r2SCAN+rVV10 predicts that C$_4$H$_5$IN$_4$O$_2$ (P-1) has an elastic stiffness constant C$_{45}$ of 0.0 GPa, an elastic stiffness constant C$_{46}$ of -2.0 GPa and an elastic stiffness constant C$_{56}$ of -1.0 GPa.

r2SCAN meta-GGA gives Y$_3$Pd$_4$Al$_7$ (C2/m) an elastic stiffness constant C$_{44}$ of 67.9 GPa, an elastic stiffness constant C$_{55}$ of 33.8 GPa, an elastic stiffness constant C$_{66}$ of 41.7 GPa, an elastic stiffness constant C$_{15}$ of -2.7 GPa, an elastic stiffness constant C$_{25}$ of -8.2 GPa and an elastic stiffness constant C$_{35}$ of 6.2 GPa.

r2SCAN+rVV10 gives C$_{34}$H$_{44}$ (P-1) an elastic stiffness constant C$_{24}$ of 1.5 GPa, an elastic stiffness constant C$_{25}$ of 0.1 GPa, an elastic stiffness constant C$_{26}$ of 2.5 GPa, an elastic stiffness constant C$_{34}$ of 0.3 GPa, an elastic stiffness constant C$_{35}$ of 2.5 GPa and an elastic stiffness constant C$_{36}$ of 2.0 GPa.

r2SCAN+rVV10 predicts that Ba$_8$Pd$_3$P (R-3m) has an elastic stiffness constant C$_{11}$ of 29.1 GPa, an elastic stiffness constant C$_{12}$ of 12.7 GPa, an elastic stiffness constant C$_{13}$ of 8.1 GPa, an elastic stiffness constant C$_{33}$ of 18.0 GPa, an elastic stiffness constant C$_{44}$ of 3.8 GPa and an elastic stiffness constant C$_{14}$ of 1.6 GPa.

r2SCAN meta-GGA predicts that Ca$_3$Al$_2$N$_4$ (P2$_1$/c) has an elastic stiffness constant C$_{11}$ of 191 GPa, an elastic stiffness constant C$_{12}$ of 65.0 GPa, an elastic stiffness constant C$_{13}$ of 80.8 GPa, an elastic stiffness constant C$_{22}$ of 184 GPa, an elastic stiffness constant C$_{23}$ of 58.2 GPa and an elastic stiffness constant C$_{33}$ of 243 GPa.

r2SCAN meta-GGA gives Y$_2$Ti$_3$O$_9$ (Pnma) an elastic stiffness constant C$_{44}$ of 99.3 GPa, an elastic stiffness constant C$_{55}$ of 92.3 GPa and an elastic stiffness constant C$_{66}$ of 126 GPa.

r2SCAN meta-GGA gives Ti$_3$Nb$_2$Zn$_3$ (Immm) an elastic stiffness constant C$_{11}$ of 159 GPa, an elastic stiffness constant C$_{12}$ of 138 GPa, an elastic stiffness constant C$_{13}$ of 87.2 GPa, an elastic stiffness constant C$_{22}$ of 153 GPa, an elastic stiffness constant C$_{23}$ of 109 GPa and an elastic stiffness constant C$_{33}$ of 174 GPa.

r2SCAN meta-GGA predicts that LaNiCuGa (R3m) has an elastic stiffness constant C$_{11}$ of 159 GPa, an elastic stiffness constant C$_{12}$ of 67.5 GPa, an elastic stiffness constant C$_{13}$ of 55.6 GPa, an elastic stiffness constant C$_{33}$ of 116 GPa, an elastic stiffness constant C$_{44}$ of 22.2 GPa and an elastic stiffness constant C$_{14}$ of -5.1 GPa.

r2SCAN meta-GGA gives BaMo$_3$O$_{10}$ (P2$_1$/c) an elastic stiffness constant C$_{11}$ of 57.1 GPa, an elastic stiffness constant C$_{12}$ of 39.6 GPa, an elastic stiffness constant C$_{13}$ of 19.2 GPa, an elastic stiffness constant C$_{22}$ of 157 GPa, an elastic stiffness constant C$_{23}$ of 49.2 GPa and an elastic stiffness constant C$_{33}$ of 97.7 GPa.

r2SCAN meta-GGA gives Zr$_3$C$_2$O (C2/m) an elastic stiffness constant C$_{44}$ of 156 GPa, an elastic stiffness constant C$_{55}$ of 159 GPa, an elastic stiffness constant C$_{66}$ of 154 GPa, an elastic stiffness constant C$_{15}$ of -13.6 GPa, an elastic stiffness constant C$_{25}$ of 17.7 GPa and an elastic stiffness constant C$_{35}$ of 1.5 GPa.

r2SCAN meta-GGA gives Ta$_3$Ir (Pm-3n) an elastic stiffness constant C$_{11}$ of 525 GPa, an elastic stiffness constant C$_{12}$ of 127 GPa and an elastic stiffness constant C$_{44}$ of 105 GPa.

r2SCAN meta-GGA predicts that AgGe2AsS6 (C2/c) has an elastic stiffness constant C$_{44}$ of 16.0 GPa, an elastic stiffness constant C$_{55}$ of 26.1 GPa, an elastic stiffness constant C$_{66}$ of 5.6 GPa, an elastic stiffness constant C$_{15}$ of 7.4 GPa, an elastic stiffness constant C$_{25}$ of 2.5 GPa and an elastic stiffness constant C$_{35}$ of 0.3 GPa.

r2SCAN meta-GGA gives PdAgAl2 (P4/mmm) an elastic stiffness constant C$_{11}$ of 168 GPa, an elastic stiffness constant C$_{12}$ of 126 GPa, an elastic stiffness constant C$_{13}$ of 122 GPa, an elastic stiffness constant C$_{33}$ of 158 GPa, an elastic stiffness constant C$_{44}$ of 81.2 GPa and an elastic stiffness constant C$_{66}$ of 82.1 GPa.

r2SCAN meta-GGA gives wolframite-type ScNbO$_4$ (P2/c) an elastic stiffness constant C$_{11}$ of 291 GPa, an elastic stiffness constant C$_{12}$ of 148 GPa, an elastic stiffness constant C$_{13}$ of 157 GPa, an elastic stiffness constant C$_{22}$ of 241 GPa, an elastic stiffness constant C$_{23}$ of 97.2 GPa and an elastic stiffness constant C$_{33}$ of 309 GPa.

r2SCAN meta-GGA predicts that ErMoO$_4$Br (P-1) has an elastic stiffness constant C$_{44}$ of 15.5 GPa, an elastic stiffness constant C$_{55}$ of 29.0 GPa, an elastic stiffness constant C$_{66}$ of 18.3 GPa, an elastic stiffness constant C$_{14}$ of -2.1 GPa, an elastic stiffness constant C$_{15}$ of 6.2 GPa and an elastic stiffness constant C$_{16}$ of 6.0 GPa.

r2SCAN meta-GGA predicts that Sr$_2$Au$_6$AlSi (R-3m) has an elastic stiffness constant C$_{11}$ of 124 GPa, an elastic stiffness constant C$_{12}$ of 64.7 GPa, an elastic stiffness constant C$_{13}$ of 69.2 GPa, an elastic stiffness constant C$_{33}$ of 101 GPa, an elastic stiffness constant C$_{44}$ of 20.3 GPa and an elastic stiffness constant C$_{14}$ of -9.1 GPa.